r2SCAN meta-GGA predicts that RhPt6Cu in P4/mmm has a shear modulus G of 86.1 GPa, a Young modulus of 232 GPa, a negative ratio of transverse to axial strain of 0.35, a density ρ of 18.9 g/cm3, a hydrostatic bulk modulus of 253 GPa and an A^U of 0.29.